monoclinic Sc₂AlN₃ (space group P2/m), neutral Sc vacancy (site 3 of 3), 24-atom cell, from the pure elements by PET-OMat-S (machine-learned potential) => defect formation enthalpy ΔHf 9.5 eV
rhombohedral Mg₂Zn₅O₇ (space group R3m), neutral Zn vacancy (site 3 of 5), 42-atom cell, from the pure elements by DFT (r2SCAN) => defect formation enthalpy ΔHf 6.1 eV
orthorhombic W₂MoSi₆ (space group Fmmm), neutral Si vacancy (next to 3 Mo, 5 Si and 2 W), 27-atom cell, from the pure elements by DFT (r2SCAN) => defect formation enthalpy ΔHf 2.8 eV
Sb2Se3, neutral Sb-on-Se antisite (3-fold site) in a sheet, 35-atom cell, Se-rich by SevenNet-l3i5 (machine-learned potential) => defect formation enthalpy ΔHf 1.4 eV
Li2TaNbO6 (space group R3), neutral Ta vacancy, 40-atom cell, from the pure elements by DFT-PBEsol (remark: doubtful: it includes the strain energy of another functional's geometry) => defect formation enthalpy ΔHf 17.9 eV
HfZrGeSiO8 (space group I-4), neutral Zr-on-Hf antisite, 48-atom cell, from the pure elements by DFT-PBE (remark: doubtful: it includes the strain energy of another functional's geometry) => defect formation enthalpy ΔHf 0.1 eV
monoclinic ordered CdS₀.₂₅Se₀.₇₅ (space group Cm), neutral Se-on-S antisite defect, 32-atom cell, from the pure elements by MACE-MPA-0 (machine-learned potential) => defect formation enthalpy ΔHf 0.0 eV
vaesite (NiS₂), neutral S vacancy, 24-atom cell, Ni-rich by DFT-PBEsol => defect formation enthalpy ΔHf 0.6 eV
TaMoSe2Te2 (space group P3m1), neutral Te-on-Se antisite (next to 3 Mo), 24-atom cell, from the pure elements by PET-OMat-S (machine-learned potential) (remark: doubtful: it includes the strain energy of another functional's geometry) => defect formation enthalpy ΔHf 0.5 eV
trigonal WMoSe₂Te₂ (space group P3m1), neutral Se vacancy (next to 3 Mo), 24-atom cell, from the pure elements by rev-vdW-DF2 => defect formation enthalpy ΔHf 3.3 eV
orthorhombic ordered W₀.₅Mo₀.₅Ru₃ (space group Amm2), neutral Ru vacancy (site 1 of 4), under -4.5% of biaxial strain in the (11-20) plane, 32-atom cell, from the pure elements by DFT-PBE => defect formation enthalpy ΔHf 1.6 eV
orthorhombic ordered Hf₀.₅Zr₀.₅O₂ (space group Cmmm), neutral Hf vacancy, 24-atom cell, from the pure elements by DFT-PBE (remark: doubtful: it includes the strain energy of another functional's geometry) => defect formation enthalpy ΔHf 15.4 eV
trigonal Ge₃SSeTe (space group P3m1), neutral Te-on-Se antisite defect, 24-atom cell, from the pure elements by PET-OMat-S (machine-learned potential) => defect formation enthalpy ΔHf 0.3 eV
cubic Mg₃Pt₂Al (space group Fd3̄m), neutral Al vacancy, 24-atom cell, from the pure elements by DFT-PBEsol (remark: doubtful) => defect formation enthalpy ΔHf 2.5 eV
orthorhombic GeSi₅ (space group Cmc2₁), neutral Si-on-Ge antisite defect, 36-atom cell, Ge-rich by MACE-MPA-0 (machine-learned potential) => defect formation enthalpy ΔHf -0.2 eV
Bi₂InSbTe₆, neutral Sb-on-Te antisite defect (next to 2 Bi and 1 Sb) in a sheet, 20-atom cell, from the pure elements by DFT-PBE (remark: doubtful) => defect formation enthalpy ΔHf 0.9 eV